{"compound": "tetragonal Ag2MgGeO4", "space_group": "I-4", "method": "DFT (r2SCAN)", "average self-force constant of Ag [N/m]": 46, "average self-force constant of Mg [N/m]": 215, "average self-force constant of Ge [N/m]": 564, "average self-force constant of O [N/m]": 232}
{"compound": "triclinic Ag4Hg3Sn2Se9", "space_group": "P1", "method": "r2SCAN+rVV10 and r2SCAN", "remark": "signs depend on the cell's orientation", "piezoelectric coefficient e31 [C/m²]": 0.00, "piezoelectric coefficient e32 [C/m²]": -0.06, "piezoelectric coefficient e33 [C/m²]": -0.24, "piezoelectric coefficient e34 [C/m²]": -0.05, "piezoelectric coefficient e35 [C/m²]": -0.17, "piezoelectric coefficient e36 [C/m²]": 0.01}